orthorhombic PdCuNiSn (Pmn2_1, no. 31)
functional: DFT-LDA
E_form: -0.20 eV atom⁻¹

tetragonal Ti5CN4 (I4/m, no. 87)
functional: GGA-PBEsol
remark: doubtful: it includes the strain energy of another functional's geometry
E_form: -1.75 eV atom⁻¹

Hf2ZrNbO8 (C222)
functional: r²SCAN
E_form: -3.53 eV atom⁻¹

monoclinic In2GaBN4 (Cm, no. 8)
functional: PET-OMat-S (machine-learned potential)
E_form: -0.03 eV atom⁻¹

hexagonal LaPd2Si3 (P6/mmm, no. 191)
functional: PET-OMat-S (machine-learned potential)
E_form: -0.64 eV atom⁻¹

NaCl-type HgS, initial space group R3m
functional: rev-vdW-DF2
E_form: -0.09 eV atom⁻¹
experiment: HgS (cinnabar, P3121): formation enthalpy -13.9 kcal/mol (red form)

cubic ZrGa12 (Fm-3m, no. 225)
functional: PET-OMat-S (machine-learned potential)
E_form: 0.29 eV atom⁻¹

cubic Fe3AlSi (Pm-3m, no. 221)
functional: r²SCAN
remark: doubtful: it includes the strain energy of another functional's geometry
E_form: 0.60 eV atom⁻¹

tetragonal Pb2HfZrO6 (P4/mmm, no. 123)
functional: SevenNet-l3i5 (machine-learned potential)
E_form: -2.46 eV atom⁻¹

CdZn5S4Se2 (P3m1)
functional: GGA-PBE
E_form: -0.73 eV atom⁻¹

B2 PdAl (Pm-3m)
functional: MACE-MPA-0 (machine-learned potential)
E_form: -0.88 eV atom⁻¹
experiment: PdAl (phase not stated): formation enthalpy -0.958 eV/atom

trigonal ReSeTe (P-3m1, no. 164)
functional: rVV10
E_form: 0.15 eV atom⁻¹

AgCuNiIn (F-43m)
functional: GGA-PBEsol
E_form: 0.07 eV atom⁻¹

hexagonal YPtMg (P-62m, no. 189)
functional: PET-OMat-S (machine-learned potential)
E_form: -0.96 eV atom⁻¹

Hf2V (P-3m1)
functional: GGA-PBEsol
E_form: 0.17 eV atom⁻¹

LaMnAl2 (P4/mmm)
functional: MACE-MPA-0 (machine-learned potential)
E_form: -0.22 eV atom⁻¹

rhombohedral YScAl2As4 (R-3m, no. 166)
functional: GGA-PBE
remark: doubtful: it includes the strain energy of another functional's geometry
E_form: -0.79 eV atom⁻¹

tetragonal CuSn2 (I4/mmm, no. 139)
functional: RPBE
E_form: 0.15 eV atom⁻¹

monoclinic TiGeSi (C2/c, no. 15)
functional: r²SCAN
remark: doubtful: it includes the strain energy of another functional's geometry
E_form: -0.44 eV atom⁻¹

Pb4Bi2O9 (P-3m1)
functional: GGA-PBE
E_form: -0.91 eV atom⁻¹

LaTe2I2, isolated sheet
functional: r²SCAN
E_form: -1.30 eV atom⁻¹

hexagonal Mn2SbCd (P-6m2, no. 187)
functional: PET-OMat-S (machine-learned potential)
E_form: 0.30 eV atom⁻¹

hexagonal HfCo6Ge6 (P6/mmm, no. 191)
functional: DFT-LDA
remark: doubtful: it includes the strain energy of another functional's geometry
E_form: -0.39 eV atom⁻¹

trigonal HfZrSnSe6 (P3m1, no. 156)
functional: rev-vdW-DF2
E_form: -1.02 eV atom⁻¹

tetragonal CsKF2 (P4/mmm, no. 123)
functional: GGA-PBE
E_form: -2.62 eV atom⁻¹

cubic AuScZn2 (Fm-3m, no. 225)
functional: GGA-PBE
E_form: -0.45 eV atom⁻¹

orthorhombic Ba3Ti2PbO9 (Cmmm, no. 65)
functional: r²SCAN
E_form: -2.93 eV atom⁻¹

rhombohedral SbGaSe2Te (R3m, no. 160)
functional: PBE+D3(BJ)
E_form: -0.29 eV atom⁻¹

orthorhombic Ta2MoSi6 (C222, no. 21)
functional: GGA-PBE
E_form: -0.45 eV atom⁻¹

monoclinic HfCl4 (C2/c, no. 15)
functional: PET-OMat-S+D3(BJ) (machine-learned potential)
E_form: -2.14 eV atom⁻¹
experiment: HfCl4 (P2/c): formation enthalpy -237 kcal/mol (298 K)

trigonal TaCrCN (P3m1, no. 156)
functional: GGA-PBE
remark: doubtful: it includes the strain energy of another functional's geometry
E_form: -0.35 eV atom⁻¹

monoclinic Pt4GeSi3 (Pm, no. 6)
functional: GGA-PBE
remark: doubtful: it includes the strain energy of another functional's geometry
E_form: -0.60 eV atom⁻¹